Formula; Space group; Case; Functional; Remark; Surface energy [J/m2]
InAlO3; Pnma; (100) surface, 5.2 Å film; HISS+SOC; doubtful: it includes the strain energy of another functional's geometry; 1.47
Bi3Te2Se2; C2/m; (110) surface, 8.3 Å film; DFT (r2SCAN); -; 0.24
ordered Rb0.8K0.2H; R-3m; (11-20) surface, 4.1 Å film; DFT (PBEsol); -; 0.24
Pu2O3; P-3m1; (10-11) surface, 8.5 Å film; MACE-MPA-0 (machine-learned potential); -; 0.83
MgSc2Au2; P4/mbm; (100) surface, 15.3 Å film; MS-B86bl; doubtful: it includes the strain energy of another functional's geometry; 1.48
FeCo3Ge; Cmcm; (001) surface, 7.9 Å film; DFT (r2SCAN); -; 2.01
Mg3IrGa3Ge2; P-62m; (10-10) surface, 17.7 Å film; r2SCAN+rVV10; doubtful: it includes the strain energy of another functional's geometry; 0.98
LaYIrGa; Amm2; (010) surface, 6.2 Å film; DFT (PBEsol); -; 1.09
HgSbTeI; Cm; (010) surface, 8.5 Å film; PET-OMat-S (machine-learned potential); -; 0.19
Zr2W2C3; R-3m; (11-20) surface, 4.7 Å film; hybrid DFT (HSE06); doubtful: it includes the strain energy of another functional's geometry; 3.29
CoNbGe2; P4/nmm; (100) surface, 5.5 Å film; hybrid DFT (HSE06); doubtful: it includes the strain energy of another functional's geometry; 2.16
ScCuSnSe2Te; Cmcm; (010) surface, 13.4 Å film; hybrid DFT (HSE06); doubtful: it includes the strain energy of another functional's geometry; 0.14
TaCoNi2; I-4m2; (100) surface, 5.4 Å film; EAM (force field); -; 2.15
Ti2RhC; R-3m; (11-20) surface, 7.4 Å film; SevenNet-0 (machine-learned potential); -; 2.43
CaPtGa; P-6m2; (11-20) surface, 10.7 Å film; r2SCAN+SOC; doubtful: it includes the strain energy of another functional's geometry; 1.14
Sr5N2S2; C2/m; (010) surface, 9.7 Å film; PET-OMat-S+D3(BJ) (machine-learned potential); -; 0.76
Rb2ZrCl4Br2; C2/m; (010) surface, 10.9 Å film; hybrid DFT (HSE06); -; 0.07
WNi3; I4/mmm; (100) surface, 5.3 Å film; hybrid DFT (HSE06); doubtful: it includes the strain energy of another functional's geometry; 2.99
AuCu2Sn4; R-3m; (10-11) surface, 11.2 Å film; r2SCAN+D3(BJ); doubtful: it includes the strain energy of another functional's geometry; 0.84
half-Heusler ZrNiBi; -; (110) surface, 8.8 Å film; DFT (r2SCAN); -; 0.89
Hf2CrB6; P6/mmm; (10-10) surface, 9.2 Å film; hybrid DFT (HSE06); doubtful: it includes the strain energy of another functional's geometry; 3.30
Nb8Mo; I4/mmm; (110) surface, 13.8 Å film; DFT (r2SCAN); -; 2.26
ZrNi4P2; P42/mnm; (001) surface, 5.3 Å film; hybrid DFT (HSE06); doubtful: it includes the strain energy of another functional's geometry; 2.11
half-Heusler MgCuSb; -; (110) surface, 4.4 Å film; PET-OMat-S (machine-learned potential); -; 0.70
PtPd2Cu; Cmcm; (001) surface, 9.6 Å film; r2SCAN+D3(BJ); -; 2.30
Mg2Ni4C; I41/amd; (001) surface, 11.2 Å film; DFT (PBEsol); -; 1.51
ordered Sr0.5Ca0.5CuAs; P-3m1; (11-20) surface, 6.3 Å film; DFT (PBEsol); -; 1.11
ordered PdGe0.5Si0.5; P4mm; (110) surface, 9.6 Å film; PET-MAD-S 1.6 (machine-learned potential); -; 0.68
TiSiGe; Fdd2; (010) surface, 4.3 Å film; WC; doubtful: it includes the strain energy of another functional's geometry; 1.76
NaAcPb2S4; I4/mmm; (100) surface, 14.8 Å film; DFT (r2SCAN); -; 0.38
PdTeI; P42/mmc; (001) surface, 11.2 Å film; WC; doubtful: it includes the strain energy of another functional's geometry; 0.16
Zr4N; Cmce; (110) surface, 8.4 Å film; hybrid DFT (HSE06); doubtful: it includes the strain energy of another functional's geometry; 2.42